Simulation summary

Formula; Space group; Theory; Remark; a [Å]
orthorhombic MgP2; No. 33; DFT-r2SCAN; doubtful: two programs disagree under PBEsol; 9.848